Formula	Space group	Theory	Remark	Magnetic moment per atom [Bohr magnetons per atom]
LaRu2C2	Fddd	r²SCAN	-	0.00
Y(AsF6)(BF4)2	P21/m	r²SCAN	-	0.00
Zn2Sb3I	C2/c	r²SCAN+rVV10	-	0.00
Cu2SnSeS2	Cmc21	r²SCAN	-	0.00
LaAg2AlTe4	I-42m	r²SCAN	-	0.00
Ag2ZnSnTe3S	Cm	r²SCAN+rVV10	-	0.00
dysprosium borate (DyBO3)	C2/c	r²SCAN	4f moments left out	0.00
CsZr12Si12Sb8Te4	Fmmm	r²SCAN+rVV10	-	0.00
MnFeB	Fmmm	revTPSS	-	0.99
Ni3IrPt2	C2/m	r²SCAN	-	0.57
Sr2V2AsO3	P4/nmm	r²SCAN	-	0.00
HfPdAu	P4/nmm	r²SCAN	-	0.00
KCuHfSe3	P21/m	r²SCAN	-	0.00
GaAsSe	R-3m	r²SCAN	-	0.00
Si2Te3I2	P-4	r²SCAN+D4	-	0.00
LiFeSb2O7	Pnna	r²SCAN+U	-	0.00
Ni4P3	P4/mmm	r²SCAN	-	0.00
Ba5(BO3)3Br	P63	r²SCAN+rVV10	-	0.00
K2Hf9N12	C2/m	r²SCAN	-	0.00
MgVO3	P-1	r²SCAN	-	0.00
GaIr2O6	P321	r²SCAN	the magnetic order is undecided	0.00
Ti4TaN5	I4/m	r²SCAN	-	0.00
MoRe2Al	Fm-3m	r²SCAN	-	0.00
CaMg3Te4	R-3m	r²SCAN	-	0.00
KNa2As	Fm-3m	HSE	-	0.00
ordered Cs0.5Na0.5Se	P63/mmc	r²SCAN+rVV10	-	0.00
RbIn3Mo12Se5S7	Pm	r²SCAN+rVV10	-	0.00
LiPa3O8	P-6	r²SCAN	-	0.00
Sr2MnFe3As4	P42/mcm	r²SCAN	-	0.00
Zn7HfTaO4N5	Cc	HSE	-	0.00
Ho5Th3Ir2Al2	F-43m	r²SCAN	4f moments left out	0.00
Cu2CdSiS4	Pnma	r²SCAN+rVV10	-	0.00